Calculated properties

r2SCAN+rVV10 with HSE06 band edges predicts that the P4/nmm PrSF(001)/Pa-3 platinum diphosphide (100) interface (remark: 4f levels left out) has a valence band offset (PrSF relative to PtP$_{2}$) of -1.69 eV and a conduction band offset (PrSF relative to PtP$_{2}$) of -1.37 eV.

r2SCAN+rVV10 predicts that β-YF3-type yttrium fluoride (001) covered by cadmium(0001) (remark: this method failed a lab check: a work of adhesion's change between two substrates) has a work of interfacial separation per unit area of 0.43 J m-2, a work of adhesion (limited to the metal's work of cohesion) of 0.43 J m-2 and a contact angle of 94 deg.